Computed values

r2SCAN+U predicts that triclinic NiCaAs$_{2}$O$_{7}$ in P-1, No. 2 has a highest magnetic moment on any atom of 1.72 μ_B, a saturation magnetization of 0.00 T and an energy gain of the FM state over the most stable alternative spin configuration of -3 meV per magnetic atom.
DFT (r2SCAN) gives rhombohedral CoCO$_{3}$ in R-3c, No. 167 a highest magnetic moment on any atom of 2.59 μ_B, a saturation magnetization of 0.00 T and an energy gain of the FM state over the most stable alternative spin configuration of -10 meV per magnetic atom. As measured, it has a saturation magnetisation of 0.0603 T (in the basal plane, spontaneous weak ferromagnetic moment of canted antiferromagnet, not sublattice saturation).
r2SCAN+U gives cubic perovskite VSrO$_{3}$ a highest magnetic moment on any atom of 0.87 μ_B, a saturation magnetization of 0.21 T, an unsigned degree of spin polarisation at E$_{F}$ of 100 % and an energy gain of the FM state over the most stable alternative spin configuration of 26 meV per magnetic atom.
DFT (r2SCAN) predicts that tetragonal NbRuO$_{4}$ in I4$_{1}$md, No. 109 (remark: the magnetic order is undecided) has a highest magnetic moment on any atom of 0.59 μ_B, a saturation magnetization of 0.17 T, an unsigned degree of spin polarisation at E$_{F}$ of 100 % and an energy gain of the FM state over the most stable alternative spin configuration of 4 meV per magnetic atom.
DFT (r2SCAN) gives monoclinic In$_{5}$Fe$_{2}$Hf$_{4}$ in P2/m, No. 10 a highest magnetic moment on any atom of 1.49 μ_B, a saturation magnetization of 0.09 T, an unsigned degree of spin polarisation at E$_{F}$ of 18 % and an energy gain of the FM state over the most stable alternative spin configuration of 7 meV per magnetic atom.
DFT (r2SCAN) predicts that Mn3Fe in Pmmm has a highest magnetic moment on any atom of 3.63 μ_B, a saturation magnetization of 1.22 T and an unsigned degree of spin polarisation at E$_{F}$ of 34 %.
DFT (r2SCAN) gives rhombohedral Pu$_{6}$UO$_{12}$ in R-3, No. 148 a highest magnetic moment on any atom of 4.19 μ_B, a saturation magnetization of 1.21 T, an unsigned degree of spin polarisation at E$_{F}$ of 100 % and an energy gain of the FM state over the most stable alternative spin configuration of 6 meV per magnetic atom.
r2SCAN+U predicts that monoclinic CoAgF$_{5}$ in C2/c, No. 15 has a highest magnetic moment on any atom of 3.05 μ_B, a saturation magnetization of 0.00 T and an energy gain of the FM state over the most stable alternative spin configuration of -120 meV per magnetic atom.
DFT (r2SCAN) gives orthorhombic Ga$_{3}$Y$_{2}$ in Cmcm, No. 63 (remark: the magnetic order is undecided) a highest magnetic moment on any atom of 0.10 μ_B, a saturation magnetization of 0.03 T and an unsigned degree of spin polarisation at E$_{F}$ of 11 %.
DFT (r2SCAN) gives rhombohedral GaCo$_{5}$Mn$_{4}$ in R-3m, No. 166 (remark: the magnetic order is undecided) a highest magnetic moment on any atom of 3.16 μ_B, a saturation magnetization of 0.00 T, an unsigned degree of spin polarisation at E$_{F}$ of 0.00 % and an energy gain of the FM state over the most stable alternative spin configuration of -2 meV per magnetic atom.
DFT (r2SCAN) gives orthorhombic Ni$_{5}$Si in Cmmm, No. 65 a highest magnetic moment on any atom of 0.46 μ_B, a saturation magnetization of 0.35 T, an unsigned degree of spin polarisation at E$_{F}$ of 53 % and an energy gain of the FM state over the most stable alternative spin configuration of 16 meV per magnetic atom.
DFT (r2SCAN) predicts that triclinic V$_{4}$O$_{7}$ in P-1, No. 2 has a highest magnetic moment on any atom of 1.28 μ_B, a saturation magnetization of 0.63 T and an energy gain of the FM state over the most stable alternative spin configuration of 26 meV per magnetic atom.